Calculated properties

crystal & symmetry & method & average volume per atom [A^3/atom] \\
\hline
AgAlHg$_{2}$Se$_{4}$ & I$\bar{4}$2m, #121 & DFT-LDA & 25.6 \\